Rb3 Sc3 Te8 U1 (space group R-3m, rhombohedral); r²SCAN+rVV10; formation energy per atom -1.4 eV/atom
MoMnCo2 (space group Fm-3m); r²SCAN; formation energy per atom -0.1 eV/atom